We ran r2SCAN on an O atom (bonded to 2 In and 1 Ga; 2.97 Å from the defect) at an O vacancy holding one H (charge +1; as H on metal; the missing O was bonded to 2 In and 1 Ga; nearest metals Ga at 1.9 Å, In at 2.1 Å, In at 2.5 Å, Ga at 3.3 Å and In at 3.7 Å) in amorphous InGaZnO4 with a low mass density of 4.75 g cm⁻³ (remark: such values missed their lab check; a learned potential made the glass) and found that its quadrupole coupling C_Q of ¹⁷O is 4.77 MHz and its field-gradient asymmetry η is 0.71.